First-principles data

According to PBE, NbBiO5 (space group Cc) has a ⟨d⟩ from the Bi site to its 6 NNs of 2.146 Å.